Calculated properties

With PET-OMat-S (machine-learned potential), we obtain for a Sb-for-Te substitution (Sb_Te) in Cd2HgSe2Te in P3m1 (1/4 substitution) a substitution energy of 0.96 eV.